Calculated properties

crystal; system; theory; remark; result
Si(111), with one H on each top Si atom; etch step (*Si)GeI3 + HCl(g) → *SiH + GeI3Cl(g) (HCl breaking the last Ge-Si back bond), 1.15 nm² cell; rev-vdW-DF2//r²SCAN+rVV10; "r2SCAN+rVV10 missed its lab check on barriers; a lower path may exist"; "energy barrier from the adsorbed state 2.27 eV; apparent activation barrier relative to the separated reactants 2.03 eV; E_a,rev (from the adsorbed products) 2.12 eV; overall barrier including desorption (largest rise from any state to a later one) 2.27 eV"
α-cristobalite SiO2(101) with 4.9 single Si-OH groups per nm²; "reaction O-Hf(NEt2)3* → O-Hf(NHEt)(NEt2)2* + CH2=CH2 (alkene elimination; following O-H* + Hf(NEt2)4 → O-Hf(NEt2)3* + HNEt2; the grafted Hf is bonded to one O and one OH of the surface), 1.63 nm² cell"; RPBE//r²SCAN+rVV10; not checked against measurements; "barrier height with respect to an intermediate 2.36 eV; reverse reaction barrier measured from an intermediate 1.23 eV"